First-principles data

Formula  Symmetry  Theory  Surface formation energy [J/m²]
(001)-oriented orthorhombic SnPdTa6 surface  Pmma  r²SCAN  0.72